DFT results

Ga2AlN3 in I-4m2, #119, (001) in-plane biaxial strain of +0.5%
functional: PBEsol
Θ_D (elastic): 679.6 K

AlWCAs in P3m1, #156
functional: PBEsol
Θ_D (elastic): 314.0 K